{"formula": "InSbSe", "sg": "R-3m", "xc": "optB86b-vdW", "sliding energy barrier [meV/Å^2]": 1.38, "sliding barrier ΔE_slide (larger value if there are two inequivalent gaps) [meV/Å^2]": 1.38}
{"formula": "ordered GeTe₀.₅S₀.₅", "sg": "Pmc2₁", "xc": "r2SCAN+D4", "sliding energy barrier [meV/Å^2]": 5.29, "sliding barrier ΔE_slide (larger value if there are two inequivalent gaps) [meV/Å^2]": 5.29}
{"formula": "ZrFeI₆", "sg": "P3̄1c", "xc": "r2SCAN+rVV10", "sliding energy barrier [meV/Å^2]": 1.36, "sliding barrier ΔE_slide (larger value if there are two inequivalent gaps) [meV/Å^2]": 1.36}
{"formula": "CrTe₅", "sg": "P2/m", "xc": "r2SCAN+rVV10", "sliding energy barrier [meV/Å^2]": 6.65, "sliding barrier ΔE_slide (larger value if there are two inequivalent gaps) [meV/Å^2]": 6.65}